Au8 Ni1 (I4/mmm), under uniaxial strain of -2% in the [100] direction
functional: DFT (PBEsol)
density of electronic states g(E) within roughly 0.2 eV on either side of the Fermi level: 0.371 states/eV per atom
E(ε) − E(0): 1.519 meV atom⁻¹
longitudinal stress in uniaxial tension (+) or compression (−): -1.685 GPa

Li8 Pt1 (I4/mmm)
functional: SCAN+rVV10
density of electronic states g(E) within roughly 0.2 eV on either side of the Fermi level: 0.384 states/eV per atom

ordered AlZrSe1.5S1.5 (Pm)
functional: rev-vdW-DF2
density of electronic states g(E) within roughly 0.2 eV on either side of the Fermi level: 0.390 states/eV per atom

Ag3 Li1 (Pm-3m), with the lattice vectors of PtAg3
functional: MS-PBEl
density of electronic states g(E) within roughly 0.2 eV on either side of the Fermi level: 0.272 states/eV per atom
mean carrier speed at the Fermi energy: 9.960 10⁵ m/s